ZnSe, diffusion of interstitial Si, 2+ charge state by RPA+ on r2SCAN's orbitals (remark: this method missed its lab check) -> 3D migration barrier 0.58 eV
Mg2Pt5Ga (Pbam, no. 55), neutral Ga-site vacancy (V_Ga), at the Ga-rich extreme by DFT-r2SCAN -> defect formation enthalpy ΔH_f 3.41 eV
Ba2Mn3Sb2O2 (I4/mmm, no. 139), neutral Sb-site vacancy (V_Sb), at the Sb-rich extreme by DFT-r2SCAN -> defect formation enthalpy ΔH_f 2.98 eV
(2-1-14) MnInGaF6 surface (P312, no. 149), top layer F, then MnInGaF4, from the bulk band edges by DFT-HSE06 -> ionisation energy 6.87 eV